Simulation summary

Task: estimate the PBEsol on HSE06 geometries result for the carbon–arsenic complex (C_i–As_Si) in 4H-SiC (P63mc) (4H polytype, charge 0, spin 1/2, on the hexagonal site of Si, about Cs symmetry, nucleus: Si with 5 C at 1.91 to 2.10 Å, 1.98 Å from the atom with the most spin).
Answer: net spin on the atom (in its Voronoi cell) 0.002 electrons

Task: estimate the PBEsol on HSE06 geometries result for As on Si's site next to Pt on Si's site in diamond cubic Si (Fd-3m) (charge 0, spin 1/2, about Cs symmetry, nucleus: Si with 4 Si at 2.35 to 2.39 Å, 3.79 Å from the atom with the most spin, mean of 2 alike).
Answer: net spin on the atom (in its Voronoi cell) 0.023 electrons

Q: What does PBEsol on HSE06 geometries give for the vacancy–fluorine complex (VO–FO) in monoclinic HfO2 (P21/c) (charge -2, spin 1/2, on the O site with 4 Hf at a mean 2.20 Å and the O site with 3 Hf at a mean 2.08 Å, about C1 symmetry, nucleus: Hf with 7 O at 2.06 to 2.23 Å, 3.95 Å from the atom with the most spin)?
A: The net spin on the atom (in its Voronoi cell) is 0.028 electrons.

Task: estimate the PBEsol on HSE06 geometries result for a carbon dopant on a nitrogen site (CN) in β-Si3N4 (charge 0, spin 1/2, on the N site with 3 Si at a mean 1.73 Å, about C3h symmetry, nucleus: Si with 4 N at 1.73 to 1.74 Å, 3.38 Å from the atom with the most spin, mean of 6 alike).
Answer: net spin on the atom (in its Voronoi cell) 0.001 electrons